Simulation summary

Crystal; Symmetry; Functional; Electronic DOS in a window of about ±0.2 eV centered on the Fermi energy [states/eV per atom]; Highest spin moment of any atom [μB]; Maximum absolute local orbital moment [μB]
Ga5FeU; No. 123; PBEsol+SOC; 0.948; 0.756; 0.777